First-principles data

With DFT-HSE06, we obtain for a regular Si-Si bond with added 2 F near the interface of SiO2 on relaxed Si0.5Ge0.5(001) (0.7 Å into the Si0.5Ge0.5 from interface 2) (remark: one site in one model; shallow levels aren't counted) a stable charge across the gap of Si0.5Ge0.5 of 0.00 e.